Calculated properties

crystal & space group & case & theory & remark & result \\
\hline
Cd$_{2}$Be$_{5}$Te$_{7}$ & R3m & - & MACE-MPA-0 (machine-learned potential) & without LO-TO splitting & top optical phonon 500 cm⁻¹ \\
Co$_{2}$SbAsS$_{2}$ & P2$_{1}$ & uniaxial strain ∥ [001]: +3%, transverse dimensions constant & PET-OMat-S+D3(BJ) (machine-learned potential) & without LO-TO splitting & top optical phonon 376 cm⁻¹ \\
Sr2Ca4TeSe5 & C2 & - & DFT (r2SCAN) & doubtful & mean electron mass 0.39 electron masses \\
ScHfZnCd & P4mm & - & DFT (PBEsol) & - & bulk modulus 96 GPa \\
Ca$_{2}$ZnNi$_{2}$ & Immm & (100) in-plane biaxial strain of +0.8% & DFT (PBEsol) & - & density of states within about 0.2 eV of the Fermi level 0.516 states/eV per atom; energy relative to the unstrained cell 0.653 meV/atom; mean in-plane stress, positive in tension 0.685 GPa \\
Sc3Al2GaN6 & P3m1 & - & DFT (PBEsol) & - & elastic constant C13 128.4 GPa; elastic constant C33 179.2 GPa; elastic constant C44 65.94 GPa; Poisson's ratio (Hill average) 0.332; longitudinal speed of sound in a polycrystal 7.950 km/s; transverse speed of sound in a polycrystal 3.985 km/s \\
PbGeSiN$_{4}$ & Imma & at the lattice parameters of SnGeSiN$_{4}$ & DFT (PBEsol) & - & calculated band gap 0.32 eV \\
Ge$_{5}$Si$_{3}$ & Pm & (001) in-plane biaxial strain of +2.4% & GFN1-xTB (tight binding) & - & lowest optical phonon at the zone centre (negative if imaginary) 57.59 cm⁻¹ \\
La2Y2O4TeSe & Amm2 & - & DFT (r2SCAN) & - & mean electronic relative permittivity 5.912; long-wavelength refractive index (mean over directions) 2.431 \\
BaSm$_{2}$O$_{3}$ & P-3m1 & at the lattice parameters of BaLa$_{2}$O$_{3}$ & hybrid DFT (HSE06) & doubtful: the cell isn't fully relaxed & density of states within about 0.2 eV of the Fermi level 0.803 states/eV per atom; spin polarisation near the Fermi level 82.63 %; largest spin moment on one atom 5.370 μB \\
CsRbK$_{2}$Se$_{2}$ & P4mm & - & DFT (r2SCAN) & - & calculated smallest direct gap 2.422 eV \\
CaLaGa4 & Imm2 & - & vdW-DF-C09 & - & density of states within about 0.2 eV of the Fermi level 0.491 states/eV per atom \\
Mg3HgS4 & P-43m & -0.75% uniaxial strain along [001] & hybrid DFT (HSE06) & - & calculated smallest direct gap 2.864 eV \\
LuH$_{2}$S$_{2}$Cl & P2$_{1}$/m & - & DFT (PBEsol) & - & lowest optical phonon at the zone centre (negative if imaginary) 63.53 cm⁻¹; mean electronic relative permittivity 4.629; long-wavelength refractive index (mean over directions) 2.152 \\
In$_{4}$Al$_{3}$As$_{2}$P$_{5}$ & R3m & - & LAK & - & calculated band gap 1.52 eV \\
Au$_{6}$TeSe$_{6}$ & R-3m & - & SevenNet-l3i5 (machine-learned potential) & doubtful: the cell is unstable against strain in DFT & elastic constant C44 15.53 GPa; Poisson's ratio (Hill average) 0.401; longitudinal speed of sound in a polycrystal 2.899 km/s; transverse speed of sound in a polycrystal 1.178 km/s; elastic Debye temperature 136.8 K \\